{"formula": "orthorhombic Y6Rh2Al5InGe4", "sg": "Amm2", "xc": "r²SCAN", "density of states within about 0.4 eV of the Fermi level [states/eV per atom]": 0.292, "energy of mixing from Y3RhAl3Ge2 and Y3RhIn3Ge2 in the P-62m structure [meV/atom]": 1.617}
{"formula": "tetragonal MnNi3", "sg": "I4/mmm", "xc": "BEEF-vdW", "remark": "not the ground state; doubtful: it includes the strain energy of another functional's geometry", "energy of formation [eV per atom]": -0.04}
{"formula": "hexagonal Hf3GeN2", "sg": "P63/mmc", "case": "Sb_Ge center, doped with 25% antimony", "xc": "r²SCAN", "density of states within about 0.4 eV of the Fermi level [states/eV per atom]": 0.328}
{"formula": "rhombohedral La2RuSi(11-20) slab", "sg": "R3m", "case": "t_film = 4.2 Å", "xc": "GGA-PBEsol", "density of states within about 0.2 eV of the Fermi level [states/eV per atom]": 1.314}
{"formula": "monoclinic Rb2ThCl2I4", "sg": "C2/m", "case": "V_I⁰ center, calculated in a cell of 36 atoms", "xc": "r²SCAN", "net spin moment of the cell [μB]": 1, "largest spin moment on one atom [μB]": 0.356}
{"formula": "trigonal PdSeS", "sg": "P3m1", "xc": "LDA", "remark": "doubtful: it includes the strain energy of another functional's geometry", "energy of mixing from PdSe2 and PdS2 in the P-3m1 structure [meV/atom]": 1.976}
{"formula": "cubic ScAgZn2(110) slab", "sg": "F-43m", "case": "t_film = 6.8 Å", "xc": "r2SCAN+SOC", "calculated band gap [eV]": 0.00}
{"formula": "tetragonal MoMn2Ga(110) slab", "sg": "P4/mmm", "case": "t_film = 4.2 Å", "xc": "TM", "remark": "doubtful", "net moment [μB per atom]": 1.23}
{"formula": "rhombohedral Mn3N2 (manganese(II) nitride)", "sg": "R-3c", "case": "(0001)-oriented surface, t_film = 9.1 Å", "xc": "AM05", "remark": "doubtful: it includes the strain energy of another functional's geometry", "surface energy [J/m²]": 1.20}
{"formula": "triclinic Ag8Cu(010) slab", "sg": "P-1", "case": "t_film = 9.7 Å", "xc": "HSE", "remark": "doubtful: it includes the strain energy of another functional's geometry", "surface energy [J/m²]": 0.94}
{"formula": "beta-rubidium silanide(010) slab", "case": "t_film = 13.4 Å", "xc": "r2SCAN+D3(BJ)", "surface energy [J/m²]": 0.22}
{"formula": "V6IrGe", "sg": "Pm-3", "case": "Zn substituting for Ge, 1 in 4", "xc": "r²SCAN", "lattice constant a [Å]": 4.746, "mean distance from the doped site to its 12 nearest neighbours [Å]": 2.671, "change in volume per atom [%]": -0.089}
{"formula": "monoclinic SrLaCuSe3(010) slab", "sg": "P21/m", "case": "t_film = 8.2 Å", "xc": "HISS+SOC", "remark": "doubtful: it includes the strain energy of another functional's geometry", "surface energy [J/m²]": 0.68}
{"formula": "triclinic MgS2O7 (magnesium pyrosulfate)", "sg": "P-1", "case": "Ca_Mg center (site 1 of 2), 1 of 4 replaced", "xc": "HSE", "calculated widest gap near the Fermi level [eV]": 7.832, "calculated gap between filled and empty levels [eV]": 7.832}
{"formula": "rhombohedral MgTi2C", "sg": "R3m", "xc": "PET-OMAD-S (machine-learned potential)", "remark": "without LO-TO splitting", "top optical phonon [cm⁻¹]": 675}
{"formula": "CuCd2GaTe2S2", "sg": "C2", "xc": "HSE12s", "calculated band gap [eV]": 1.69}